Mn substituting for Nb in NbW3 (P42/mmc) (1 in 8) was studied in DFT (PBEsol), where its mean density of states in a window of roughly ±0.4 eV centred on E_F equals 0.631 states/eV per atom. Bi1 Na2 Rb1 (Pmmn, No. 59) was studied in vdW-DF (remark: doubtful: it includes the strain energy of another functional's geometry), where its formation enthalpy equals -0.48 eV atom⁻¹. Co3 Fe1 Ni4 (R3m, No. 160) was studied in PET-OMat-S (machine-learned potential), where its formation enthalpy equals 0.01 eV atom⁻¹. Within DFT (LDA), the (110) surface plane of In1 Ni2 Zr2 (Cmmm, No. 65) (15.0 Å slab) is found to have a calculated band gap of 0.00 eV.